First-principles data

compound  space group  case  functional  remark  result
elemental silicon-I  -  complex of hydrogen in an interstitial position and gold at a substitutional site, charge -2, atom: Au with 1 H at 1.62 Å and 4 Si at 2.37 to 2.40 Å, part of the defect  PBEsol ΔSCF on r²SCAN geometries  such values missed their lab check, which had only other elements; the reference defect: the ground state's spin is unsure; one k-point can split like atoms by about 0.3 eV; the frozen core may make Au's shifts too large; less sure, as charge may have moved towards the hole  Au 4f XPS chemical shift vs. Au on the Si site (q = -1) 0.07 eV
isolated neutral Ca–Sr atom pair  -  lowest state found, referenced to the free atoms  scalar-relativistic CCSD(T)  not checked against measurements  E_int at R = 1.5 Å 26.80 eV; E_int at R = 1.6 Å 19.91 eV; E_int at R = 1.8 Å 11.51 eV; E_int at R = 2 Å 7.148 eV; E_int at R = 2.2 Å 4.837 eV; E_int at R = 2.4 Å 3.585 eV
3C-SiC  F-43m  interstitial H, charge -1, no free-carrier scattering  PBEsol (partly with r²SCAN force constants) + T-matrix and Boltzmann transport  the same calculation in r2SCAN missed its lab check on dopants that give free carriers; the defect's scattering is probably a little low; may not be converged in the phonon mesh  lattice thermal conductivity (LTC) with 1 × 10^17 defects/cm^3 at T = 300 K 482 W/m·K; lattice thermal conductivity at 300 K for a defect concentration of 1 × 10¹⁸ cm⁻³ 478 W/m·K; 300 K lattice thermal conductivity at a defect density of 1E19 cm-3 446 W/m·K; lattice thermal conductivity at 300 K for a defect concentration of 1 × 10²⁰ cm⁻³ 323 W/m·K; phononic thermal conductivity at 300 K with 1 × 10²¹ defects per cubic centimetre 168 W/m·K
a-SiCN:H (39 at.% H, Si36N22C28H54)  -  reaction Si-H + H2 → Si-H + H2 of one molecule with one Si-H bond, at one 1.49 Å bond picked as typical, with the attacked Si bonded to 1 H, 1 N and 2 C, and the leaving H to 1 Si, at the transition state  r²SCAN+rVV10  the glass is a bond-switching model; other bonds change too  net atomic charge on the attacked Si (Bader) 2.87 e; net atomic charge of the leaving H from Bader analysis -0.38 e; q_Bader(attacking H of the molecule) -0.48 e; Bader charge of the transferred hydrogen 0.07 e